First-principles data

crystal, system, theory, remark, Hf 4f7/2 CLS relative to the substrate component [eV], initial-state contribution to the Hf 4f7/2 core-level shift relative to the substrate peak [eV], relaxation contribution to the Hf 4f7/2 chemical shift with respect to the substrate peak [eV]
"HfO₂(001) (monoclinic, fluorinated, bridging F: 7.6 nm⁻²)", "surface Hf atom (bonded to 4 O and 2 F, and to O of the adsorbate; 1.0 Å below the adsorbate-free surface's top heavy atom) beside intact adsorbed EtOH, coverage 0.95 per nm²", r²SCAN ΔSCF on r²SCAN+rVV10 geometries, "its lab check passed, but had no case like this; one of several forms of this termination; the surface is metastable, as it has a lower form; less sure for a transition metal in a compound", 0.12, -0.18, 0.30